CoPtCu10 (C2/m, no. 12)
functional: GGA-PBEsol
remark: without LO-TO splitting
highest-frequency Γ mode without LO–TO splitting: 267 cm⁻¹

Li2Cu (I4/mmm, no. 139), on the lattice of Ag2Cu
functional: SevenNet-l3i5 (machine-learned potential)
lowest zone-center optical phonon frequency (negative if imaginary): 242.9 cm⁻¹